Calculated properties

[ωB97M-V//ωB97X-D3(BJ)] CF₃CH₂OCF₂⁺ + CHF₂ + 2e⁻ channel in electron ionization of gas-phase CF₃CH₂OCF₂CHF₂, parent molecule: 1,1,2,2-tetrafluoroethyl 2,2,2-trifluoroethyl ether: 0 K thermochemical threshold energy = 11.56 eV
[r²SCAN-D4//ωB97X-D3(BJ)] gas-phase dissociative ionization e⁻ + SiF3(OtBu) → SiF2(OtBu)⁺ + F + 2 e⁻ (remark: not checked against measurements): 0 K thermochemical threshold energy = 14.41 eV